| Crystal | Case | Method | Remark | Transition-state level, with the zero of energy at the separated reactants [eV] | ETS − EIS, with the adsorbed state as initial state (IS) [eV] |
|---|---|---|---|---|---|
| amorphous HfO2 with 6.7 OH per nm² | reaction [C3H4F3S]* + Hf(NMe2)4 → NMe2* + [C3H4F3S]Hf(NMe2)3 (Hf(NMe2)4 = tetrakis(dimethylamido)hafnium) at a full inhibitor layer of CF3C2H4SH (bound by CF3C2H4SH + OH* → C3H4SF3* + H2O; 3.3 per nm²), 1.19 nm² cell | r²SCAN+rVV10 | not checked against measurements; from a constrained structure, not a true saddle; one patch of a glass that a learned potential made | 0.64 | 1.44 |